Simulation summary

With B2GP-PLYP-D3(BJ)//ωB97X-D3(BJ), we obtain for the gas-phase ion-pair formation e⁻ + Pt(CO)3(SMe2) → Pt(CO)2(SMe2)⁻ + CO⁺ + e⁻ (remark: not checked against measurements) a 0 K thermochemical limit for the reaction of 14.32 eV. Calculations on the gas-phase ion-pair formation e⁻ + ScCp2H → ScCpH⁺ + Cp⁻ + e⁻ with r2SCAN-D4//ωB97X-D3(BJ) (remark: not checked against measurements) yield a 0 K thermochemical limit for the reaction of 8.46 eV. With PBE0-D3(BJ)//ωB97X-D3(BJ), we obtain for the gas-phase dissociative electron attachment e⁻ + La(OH)(OEt)2 → La(OH)(OEt) + OEt⁻ (remark: not checked against measurements) a 0 K thermochemical limit for the reaction of 2.92 eV. Calculations on the gas-phase ion-pair formation e⁻ + WO2(NEt2)2 → WO(NEt2)2⁺ + O⁻ + e⁻ with r2SCAN-D4//ωB97X-D3(BJ) (remark: not checked against measurements) yield a 0 K thermochemical limit for the reaction of 11.86 eV. Calculations on the gas-phase dissociative electron attachment e⁻ + Rh(NH2)(chd) → Rh(chd) + NH2⁻ (chd: 1,3-cyclohexadiene) with CCSD(T)//ωB97X-D3(BJ) (remark: not checked against measurements; some of this molecule's thresholds have a large triples correction) yield a 0 K thermochemical limit for the reaction of 3.03 eV. With r2SCAN-D4//ωB97X-D3(BJ), we obtain for the gas-phase dissociative ionization e⁻ + Zr(NMe2)3(O2CH) → Zr(NMe2)2(O2CH) + NMe2⁺ (rearranged) + 2 e⁻ (remark: not checked against measurements) a 0 K thermochemical limit for the reaction of 9.56 eV. Calculations on the gas-phase dissociative ionization e⁻ + Co(NH2)(cod) → Co(cod)⁺ + NH2 + 2 e⁻ (cod: 1,5-cyclooctadiene) with B2GP-PLYP-D3(BJ)//ωB97X-D3(BJ) (remark: not checked against measurements; spin-contaminated) yield a 0 K thermochemical limit for the reaction of 7.88 eV. Calculations on the gas-phase ion-pair formation e⁻ + GaCl2(hfac) → GaCl2⁺ + hfac⁻ + e⁻ (hfac: hexafluoroacetylacetonato) with B2GP-PLYP-D3(BJ)//ωB97X-D3(BJ) (remark: not checked against measurements) yield a 0 K thermochemical limit for the reaction of 8.59 eV. With CCSD(T)//ωB97X-D3(BJ), we obtain for the process e⁻ + GaCl2(NC4H8) → GaCl2⁻ + NC4H8 (DEA, gas phase) (ligand: pyrrolidino) (remark: not checked against measurements) a 0 K thermochemical limit for the reaction of 0.19 eV. Calculations on the gas-phase ion-pair formation e⁻ + CrO2H(NMe2) → CrO2H⁻ + NMe2⁺ (rearranged) + e⁻ with ωB97M-V//ωB97X-D3(BJ) (remark: not checked against measurements; unsure, as CCSD(T) disagrees; the double hybrid and the other functionals disagree) yield a 0 K thermochemical limit for the reaction of 5.63 eV. Calculations on the gas-phase ion-pair formation e⁻ + Sb(OH)(OiPr)2 → Sb(OiPr)2⁺ + OH⁻ + e⁻ with ωB97M-V//ωB97X-D3(BJ) (remark: not checked against measurements) yield a 0 K thermochemical limit for the reaction of 8.84 eV. With B2GP-PLYP-D3(BJ)//ωB97X-D3(BJ), we obtain for the gas-phase dissociative ionization e⁻ + YCl2(OSiMe3) → YCl(OSiMe3) + Cl⁺ + 2 e⁻ (remark: not checked against measurements) a 0 K thermochemical limit for the reaction of 18.12 eV.